Formula, Symmetry, Case, Theory, Remark, net spin moment [Bohr magnetons per atom]
NiRh2F8, P21/c, -, r2SCAN, -, 0.2
orthorhombic MnFe2Pt3Ni6, "Pmm2, #25", -, r2SCAN, -, 1.3
WVO4, P2/m, +1.5% uniaxial strain along [001], r2SCAN, -, 0.0
trigonal Ru3Co2Ni, "P-3m1, #164", fixed Fe3Co2Ni cell, revPBE, -, 0.5
tetragonal Ni3Cu, "I4/mmm, #139", uniaxial [110] strain of +1.5%, PBE, -, 0.4
cubic RuCoNiAl, "F-43m, #216", -, r2SCAN, -, 0.7
trigonal VSnSe4, "P-3m1, #164", "(0001) biaxial strain, ε = -3.6%", PBE+D3(BJ), -, 0.2
tetragonal YTiSi, "P4/nmm, #129", -, r2SCAN, -, 0.1
orthorhombic AgFeF4, "Cmmm, #65", "uniaxial ε_[100] = -1.5%, ε_⊥ = 0", PBE+U, -, 0.0
tetragonal TaVS5, "I4mm, #107", fixed TaNbS5 cell, PBE, -, 0.1
rhombohedral TiCr3O6, "R3, #146", uniaxial [1-100] strain of +2%, PBEsol, -, 0.2
tetragonal scheelite bismuth vanadium tetraoxide, -, -, PBE+U, -, 0.0
orthorhombic CoMnAs2, "Pmn2_1, #31", at 12 GPa, PBEsol, -, 0.2
cubic potassium trifluoroferrate(II), "Pm-3m, #221", -, LDA, -, 0.8
cubic VNiP, "F-43m, #216", -, PBEsol, -, 0.6
monoclinic MoSn2S6, "C2/m, #12", "(001) biaxial strain, ε_∥ = -3.6%, ε_⊥ = 0", LDA, "doubtful: the run may have ended in a false, metastable or unconverged electronic or spin state", 0.0